According to r2SCAN, Ge3 Ti4 V1 (space group C2/c) has a lattice constant a of 11.10 Å, a lattice constant b of 9.909 Å and a lattice constant c of 5.004 Å.
At the MACE-MPA-0 (machine-learned potential) level, C3 Ti2 W2 (space group C2/m) (remark: without LO-TO splitting) shows a top optical phonon of 681 cm⁻¹.